| crystal | space group | functional | remark | energy of H2's fragments side by side by a learned potential, which relaxed the structures [eV] |
|---|---|---|---|---|
| Al₂CuRh(110) slab | Fm3̄m, no. 225 | PET-MAD, on structures that it relaxed and DFT didn't | on (110), next to Cu and Rh | -0.22 |